Formula & System & Functional & Remark & Result \\
\hline
wurtzite ZnO containing 41.7 at.% beryllium relative to total cations & zero stress, single Zn$_{28}$Be$_{20}$O$_{48}$ SQS, monodomain state & r²SCAN & not checked against measurements & e33 0.75 C/m2; e31 -0.50 C/m2; e15 -0.32 C/m2; effective thin-film piezoelectric coefficient e$_{31}$,f -0.81 C/m2 \\
ZnTe & Na$_\text{i}$ & r²SCAN+rVV10 with HSE06 band edges & a lower state may be missing & most positive stable charge state 1 e; lowest stable charge state 0.00 e \\
gas-phase ligand exchange Ta((CH3)3CN)(N(CH3)2)3 + Si2H6 → TaH((CH3)3CN)(N(CH3)2)2 + CH3N(CH3)SiH2SiH3 & - & ωB97M-V//ωB97X-D3(BJ) & not checked against measurements & ΔH of reaction at 298 K 47.8 kJ mol⁻¹; reaction Gibbs free energy (T = 100 °C, p = 1 bar) 28.5 kJ mol⁻¹; reaction Gibbs free energy (T = 200 °C, p = 1 bar) 23.5 kJ mol⁻¹; reaction Gibbs free energy (T = 300 °C, p = 1 bar) 18.4 kJ mol⁻¹; reaction Gibbs free energy (T = 400 °C, p = 1 bar) 13.4 kJ mol⁻¹ \\
Ge-doped polar orthorhombic ZrO$_2$ (Pca2₁) with Ge on 6.25% of cation sites & (111) film, -1% biaxial strain, one Zr$_{30}$Ge$_2$O$_{64}$ SQS & r²SCAN+rVV10 & - & cell volume normalized per cation site 33.43 Å³; mean polar off-site displacement of the anion sublattice from fluorite 0.244 angstrom; mean in-plane stress (tensile positive) -4.1 GPa \\